## InGeTaO₆ (P312)
r2SCAN meta-GGA results
density: 7.54 g/cm³
cohesive energy per atom: 5.76 eV atom⁻¹

## YGdC₄ (Cmmm)
r2SCAN meta-GGA results
density: 5.69 g/cm³
formation energy ΔEcp relative to the most competing phases: 46 meV atom⁻¹
DOS at the Fermi level: 0.28 per eV per atom

## AuNaS (Ccc2)
GGA-PBEsol results
density: 6.13 g/cm³
formation energy ΔEcp relative to the most competing phases: -6 meV atom⁻¹

## ZnZr₂ (I4/mmm)
GGA-PBEsol results
density: 6.97 g/cm³
formation energy ΔEcp relative to the most competing phases: 27 meV atom⁻¹
DOS at the Fermi level: 1.17 per eV per atom

## Os₄ThAs₉P₃ (R3)
r2SCAN meta-GGA results
density: 9.69 g/cm³
cohesive energy per atom: 4.88 eV atom⁻¹

## TaKO₂ (R3m)
r2SCAN meta-GGA results
density: 8.31 g/cm³
formation energy ΔEcp relative to the most competing phases: 175 meV atom⁻¹
cohesive energy per atom: 5.90 eV atom⁻¹

## Cd₂Pb₃O₈ (P6₃mc)
r2SCAN meta-GGA results
density: 8.38 g/cm³
formation energy ΔEcp relative to the most competing phases: 38 meV atom⁻¹
cohesive energy per atom: 3.61 eV atom⁻¹

## Ag2CdGeTe4 (Pc)
r2SCAN meta-GGA results
density: 5.86 g/cm³
formation energy ΔEcp relative to the most competing phases: -6 meV atom⁻¹
cohesive energy per atom: 2.69 eV atom⁻¹